- VTiB4 (space group P6/mmm, hexagonal): DFT-r2SCAN mean Ti Bader volume 8.2 Å³, mean V Bader volume 8.1 Å³, mean B Bader volume 8.1 Å³
- MnGdCsTe3 (space group Cmcm, orthorhombic): r2SCAN+rVV10 Cs 5p PDOS per atom integrated over occupied states 6.0, band center ε_5p − E_VBM of occupied Cs states -8.26 eV, Gd 5d PDOS per atom integrated over occupied states 1.9, Gd 4f PDOS per atom integrated over occupied states 7.1, band center ε_4f − E_VBM of occupied Gd states -4.99 eV, Mn 3d PDOS per atom integrated over occupied states 5.4